Q: What does DFT-r2SCAN give for the (110) PtPdCu2 surface (Fm-3m) (6.3 Å film)?
A: The ⟨dNN⟩ is 2.560 Å, the vertical distance between the film's topmost and bottommost nuclei is 4.227 Å and the smallest interatomic separation is 2.547 Å.

Task: estimate the DFT-PBEsol result for a (100) film of ScPd7Ge2 (about 8 Å thick (on the ordered crystal's own axes), with Ni for the outermost Pd).
Answer: ⟨dNN⟩ 2.434 Å and out-of-plane distance between the outermost atoms 6.770 Å

Q: What does DFT-r2SCAN give for the (10-10) MnPtF6 surface (R-3) (4.5 Å film) (remark: not the ground state)?
A: The ⟨dNN⟩ is 1.880 Å, the vertical distance between the film's topmost and bottommost nuclei is 2.831 Å and the smallest interatomic separation is 1.711 Å.

Q: What does DFT-r2SCAN give for the (010) surface of Mg3Au2Zn4 (C2/m) (6.4 Å film)?
A: The ⟨dNN⟩ is 2.631 Å, the vertical distance between the film's topmost and bottommost nuclei is 4.526 Å and the smallest interatomic separation is 2.465 Å.

Task: estimate the DFT-r2SCAN result for the (0001) V4Mo surface (R-3m) (17.4 Å film).
Answer: ⟨dNN⟩ 2.515 Å, vertical distance between the film's topmost and bottommost nuclei 15.93 Å and smallest interatomic separation 2.340 Å

Q: What does DFT-PBEsol give for the (110) AgCu4 surface (P4/nmm) (7.6 Å film)?
A: The ⟨dNN⟩ is 2.462 Å, the vertical distance between the film's topmost and bottommost nuclei is 6.142 Å and the smallest interatomic separation is 2.399 Å.

Task: estimate the DFT-r2SCAN result for the (110) MgRh2Si surface (Fm-3m) (10.5 Å film).
Answer: ⟨dNN⟩ 2.516 Å, vertical distance between the film's topmost and bottommost nuclei 9.354 Å and smallest interatomic separation 2.432 Å

Task: estimate the DFT-HSE06 result for the (100) GeO2 surface (Pnma) (4.8 Å film).
Answer: ⟨dNN⟩ 1.778 Å, vertical distance between the film's topmost and bottommost nuclei 2.433 Å and smallest interatomic separation 1.757 Å